DFT results

r2SCAN+U run on Ba9 Ca3 Fe8 La4 O30 (01-1) (No. 1) (remark: may be polar) finished: surface energy σ = 1.08 J/m^2
r2SCAN run on Ag1 O6 Sb1 Te1 (0001) (No. 163) (remark: may be polar) finished: surface energy σ = 0.66 J/m^2
r2SCAN run on Mg1 Os1 Ru1 W1 (111) (No. 216) finished: surface energy σ = 3.02 J/m^2
r2SCAN run on Cu4 Sn4 Zr3 (100) (No. 121) finished: surface energy σ = 1.05 J/m^2
r2SCAN run on Hf2 N2 Po1 (100) (No. 14) (remark: perhaps lowered by a distortion) finished: surface energy σ = 0.60 J/m^2
r2SCAN run on B1 Ca1 Pd6 Y1 (100) (No. 216) finished: surface energy σ = 1.57 J/m^2
r2SCAN run on Au1 O48 Ta16 Zn7 (111) (No. 12) finished: surface energy σ = 1.27 J/m^2
r2SCAN run on Ge3 O8 Zn2 (100) (No. 31) finished: surface energy σ = 1.22 J/m^2
r2SCAN run on Na1 Pd4 (121) (No. 87) finished: surface energy σ = 1.05 J/m^2
r2SCAN run on wurtzite-derived Zn2PN3 (100) finished: surface energy σ = 1.40 J/m^2
r2SCAN run on Rb7TlCrMo7Sb8O48 (Cm), (11-1) surface, no spin (remark: may be polar) finished: surface energy σ = 0.82 J/m^2
r2SCAN run on Ni1 O6 V3 (10-14) (No. 146) finished: surface energy σ = 1.25 J/m^2
PBEsol run on Al1 La3 Mg3 Ni2 (30-31) (No. 189), NM calculation finished: surface energy σ = 1.01 J/m^2
r2SCAN run on Al1 Fe1 Ir3 Li1 (01-12) (No. 156) finished: surface energy σ = 2.43 J/m^2
r2SCAN run on Ni2Al5Ge (P21/m), (100) surface, no spin finished: surface energy σ = 1.10 J/m^2
r2SCAN+rVV10 run on Cd2 Cu1 In1 Se4 (31-3) (No. 8) finished: surface energy σ = 0.48 J/m^2